crystal  space group  system  theory  result
BaAu2Al2  C2/c, no. 15  197Au Mössbauer resonance  DFT-r2SCAN  Au quadrupole splitting 3.91 mm/s; principal component of the electric field gradient at the gold site 35.4 ×10²¹ V/m²; Au-site field-gradient asymmetry parameter 0.50
U2Ir2In  P4/mbm, no. 127  193Ir Mössbauer resonance  DFT-r2SCAN  Ir quadrupole splitting -4.81 mm/s; principal component of the electric field gradient at the iridium site -28.3 ×10²¹ V/m²; Ir-site field-gradient asymmetry parameter 0.80
Ca5AuPb4  P4/mmm  197Au Mössbauer spectrum  DFT-r2SCAN  Au quadrupole splitting 1.09 mm/s; principal component of the electric field gradient at the gold site 10.3 ×10²¹ V/m²; Au-site field-gradient asymmetry parameter 0.00
CaScZrIr2  I-4m2, no. 119  193Ir Mössbauer resonance  DFT-r2SCAN  Ir quadrupole splitting -3.88 mm/s; principal component of the electric field gradient at the iridium site -25.1 ×10²¹ V/m²; Ir-site field-gradient asymmetry parameter 0.06
Ag5Au2  C2/c  197Au Mössbauer spectrum  DFT-r2SCAN  Au quadrupole splitting 0.25 mm/s; principal component of the electric field gradient at the gold site 2.22 ×10²¹ V/m²; Au-site field-gradient asymmetry parameter 0.53
K2Ir(IO3)6  R-3, no. 148  193Ir Mössbauer resonance  DFT-r2SCAN  Ir quadrupole splitting 5.40 mm/s; principal component of the electric field gradient at the iridium site 35.0 ×10²¹ V/m²; Ir-site field-gradient asymmetry parameter 0.00
Ca2PdAuN  P4/mmm, no. 123  197Au Mössbauer resonance  DFT-r2SCAN  Au quadrupole splitting -0.61 mm/s; principal component of the electric field gradient at the gold site -5.74 ×10²¹ V/m²; Au-site field-gradient asymmetry parameter 0.00
Y2Ni4IrGe3  P-4m2, no. 115  193Ir Mössbauer resonance  DFT-r2SCAN  Ir quadrupole splitting -1.22 mm/s; principal component of the electric field gradient at the iridium site -7.94 ×10²¹ V/m²; Ir-site field-gradient asymmetry parameter 0.00